Simulation summary

With MACE-MPA-0 (machine-learned potential), we obtain for SnGeO4 (space group I41md) an atomic volume of 11.2 A^3/atom.
Calculations on the manganese iron silicide MnFe2Si (space group Fm-3m, no. 225) ((110) plane strained biaxially by +0.8%) with PBEsol+DMFT yield a theoretical band gap of 0.00 eV.
Calculations on intermetallic MoFe8 (space group I4/mmm, no. 139) (at the lattice parameters of MoCr8) with r²SCAN (remark: doubtful) yield a DOS near E_F (about ±0.2 eV) of 0.701 states/eV per atom, an electron spin polarization in an energy window around E_F of -1.85 % and a maximum spin magnetic moment on a single atom of 2.650 Bohr magnetons.
Calculations on Hf2PdSb3 (space group P-4m2) with r²SCAN yield a unit-cell parameter a of 3.942 Å, a lattice constant c of 8.535 Å, a density of 10.37 g/cm³, a mean nearest-neighbor separation of 2.907 Å and a mean separation ⟨d⟩ between hafnium and its 9 closest neighbors of 2.980 Å.
Calculations on Au2AgZn (space group P4/mmm) (at 6 GPa) with HSE yield a minimum optical phonon frequency ω_min at the Γ point (imaginary modes negative) of 73.43 cm-1.
With PBEsol+DMFT, we obtain for the iron cobalt palladium nitride FeCo2PdN (space group P4/mmm, no. 123) a max. long-lived d moment (PM state) of 2.515 Bohr magnetons and a largest instantaneous d-shell magnetic moment of 2.761 Bohr magnetons.
Calculations on intermetallic Ba2CaAl (space group P4/mmm, no. 123) with r²SCAN yield an atomic volume of 44.8 A^3/atom.
Calculations on the aluminum gallium telluride AlGaTe3 (space group Cc, no. 9) ((100) plane strained biaxially by -1%) with GGA-PBEsol yield a strain energy per atom of 1.306 meV per atom and a half-trace of the in-plane stress tensor (compression negative) of -0.701 GPa.
Calculations on intermetallic Au5In (space group C2/m, no. 12) with r²SCAN yield a minimum optical phonon frequency ω_min at the Γ point (imaginary modes negative) of 39.65 cm-1.
With PBEsol+DMFT, we obtain for the scandium rhodium telluride ScRhTe (space group F-43m, no. 216) ((001) plane strained biaxially by +0.75%) a theoretical band gap of 0.55 eV.
With MACE-MPA-0 (machine-learned potential), we obtain for the niobium nickel silicide NbNiSi (space group P4/nmm, no. 129) a K_0 of 208 GPa.
Calculations on NbAu2 (space group Immm) with HSE yield a minimum optical phonon frequency ω_min at the Γ point (imaginary modes negative) of 86.58 cm-1.
Calculations on AuAsO2 (space group P21/m) with GGA-PBEsol yield an atomic volume of 14.5 A^3/atom.
With HSE, we obtain for Al3 As4 In3 Sb2 (space group P3m1, no. 156) (pressurized to 1 GPa) a theoretical band gap of 0.92 eV.
Calculations on Cu1 N1 S1 Si1 (space group P63mc, no. 186) with LDA yield an atomic volume of 18.0 A^3/atom.
With vdW-DF3-opt1, we obtain for intermetallic HfTi2 (space group P-6m2, no. 187) a heat of formation of 0.07 eV/atom.
Calculations on Ag2 Mg1 O4 Si1 (space group C2/m, no. 12) with r²SCAN yield a minimum optical phonon frequency ω_min at the Γ point (imaginary modes negative) of 86.23 cm-1, an average electronic part of the relative permittivity of 5.432 and a directionally averaged long-wavelength refractive index of 2.331.
Calculations on Ti3Cr2Si2C7 (space group R3m) with HISS yield a net spin moment of 0.29 μB/atom.
With SOGGA, we obtain for CoMnO3 (space group R3) an atomic volume of 8.6 A^3/atom.
Calculations on K4InI3Br2 (space group C2/m) with r²SCAN+D4 yield a theoretical band gap of 3.04 eV.
With r²SCAN, we obtain for Ti3TaC2As2 (space group P3m1) an electron-phonon resistivity at 300 K of 48.8 uOhm cm.
With HSE, we obtain for the sodium silver platinum chloride NaAgPtCl6 (space group P312, no. 149) a density of 3.790 g/cm³, a mean nearest-neighbor separation of 2.442 Å, a unit-cell parameter a of 6.703 Å, a lattice constant c of 6.065 Å and an average first-shell bond length around the Cl site of 2.323 Å.
Calculations on intermetallic VRh3Ga2 (space group P4/mmm, no. 123) with r²SCAN yield a DOS near E_F (about ±0.2 eV) of 0.465 states/eV per atom.
Calculations on the niobium vanadium oxide NbVO5 (space group P21/m, no. 11) with r²SCAN+D3(BJ)-ATM yield a heat of formation of -2.61 eV/atom.